| compound | functional | remark | result |
|---|---|---|---|
| single Cu adatom on suspended single-layer 1H-MoS$_{2}$ containing one S vacancy in its upper face, at 6% biaxial tension | HSE06+rVV10 on r2SCAN+rVV10 geometries | not checked against measurements; from below, a trap on the path costs more to leave | penetration barrier from above, relative to the landing site 0.51 eV; E$_{a}$ for penetration of the sheet from below, from the landing site 0.05 eV |
| Li adatom on freestanding pristine h-BN monolayer, biaxially stretched by 4% | r2SCAN+rVV10 | not checked against measurements | through-plane migration barrier across the sheet from the landing site 5.05 eV |